- Sr3GeO5 [I4cm]: r²SCAN (remark: without LO-TO splitting) top optical phonon 790 cm-1
- Al3O6V [R3]: r²SCAN+U (remark: without LO-TO splitting) top optical phonon 740 cm-1
- CoSb2O6 [P42/mnm]: r²SCAN+U (remark: without LO-TO splitting) top optical phonon 793 cm-1
- Ga2O7Ti2 [P2_1/c]: r²SCANh (remark: without LO-TO splitting) top optical phonon 1030 cm-1
- Al2InSb3 [Cc]: r²SCANh (remark: without LO-TO splitting) top optical phonon 320 cm-1
- BiCaLaO6Sr [Pc]: r²SCAN (remark: without LO-TO splitting) top optical phonon 610 cm-1
- BiS3Sc [R3c]: r²SCAN+rVV10 (remark: without LO-TO splitting) top optical phonon 347 cm-1
- AlBa2Co2F11 [P3_2]: r²SCAN+U (remark: without LO-TO splitting) top optical phonon 705 cm-1